Simulation summary

Task: estimate the DFT-LDA result for tetragonal PbCaSn2O6 in #123.
Answer: ΔE_f -2.03 eV/atom